DFT results

According to DFT (PBEsol), Co5Pt4Ni in Pmmm, No. 47 has a softest optical mode frequency at q = 0 (negative if unstable) of 51.22 cm⁻¹.
According to PET-MAD-S 1.6 (machine-learned potential), GaIn2N3 in Amm2, No. 38 has a softest optical mode frequency at q = 0 (negative if unstable) of -290.1 cm⁻¹.
At the PET-OMAD-S (machine-learned potential) level, AgCuHgZrS4 in I-4, No. 82 shows a softest optical mode frequency at q = 0 (negative if unstable) of 37.24 cm⁻¹.
According to PET-OMat-S (machine-learned potential), L12 Cu3Ag in Pm-3m, No. 221 has a softest optical mode frequency at q = 0 (negative if unstable) of 119.3 cm⁻¹.
According to GAM, ordered Mg0.5Hg0.5GeAs2 in I-4, No. 82 has a softest optical mode frequency at q = 0 (negative if unstable) of 43.69 cm⁻¹.
At the DFT (r2SCAN) level, SrLaInO4 in I4mm, No. 107 shows a softest optical mode frequency at q = 0 (negative if unstable) of -84.22 cm⁻¹, an average high-frequency dielectric constant of 4.147, a directionally averaged long-wavelength refractive index of 2.036 and a refractive index difference ne − no of 0.069.
At the HISS level, IrCu in I4_1/amd, No. 141 shows a softest optical mode frequency at q = 0 (negative if unstable) of 126.8 cm⁻¹.
At the PET-OMAD-S (machine-learned potential) level, PdAgSn4 in P4/mmm, No. 123 shows a softest optical mode frequency at q = 0 (negative if unstable) of 41.43 cm⁻¹.
According to SOGGA, Pb2AlBiO6 in Fm-3m, No. 225 has a softest optical mode frequency at q = 0 (negative if unstable) of -159.6 cm⁻¹.
At the r2SCAN+D3(BJ) level, monoclinic ferrocene (C10H10Fe) (at 1 GPa) shows a softest optical mode frequency at q = 0 (negative if unstable) of 51.47 cm⁻¹.
At the rVV10 level, COS (carbonyl sulfide) in R3m, No. 160 shows a softest optical mode frequency at q = 0 (negative if unstable) of 105.0 cm⁻¹.
At the PET-OMat-S (machine-learned potential) level, Ca5Cd in C2/m shows a softest optical mode frequency at q = 0 (negative if unstable) of 42.03 cm⁻¹.
According to DFT (PBEsol), BaAgGa6 in P4/mmm, No. 123 has a softest optical mode frequency at q = 0 (negative if unstable) of 25.92 cm⁻¹.
According to DFT (PBEsol), Ta4Nb3 in P6/mmm has a softest optical mode frequency at q = 0 (negative if unstable) of 75.02 cm⁻¹.
According to PET-OMat-S (machine-learned potential), ordered NbVSi2As1.5P0.5 in I4mm, No. 107 has a softest optical mode frequency at q = 0 (negative if unstable) of 131.9 cm⁻¹.
According to PET-MAD-S 1.6 (machine-learned potential), BaNbP2 in R-3m, No. 166 has a softest optical mode frequency at q = 0 (negative if unstable) of 96.93 cm⁻¹.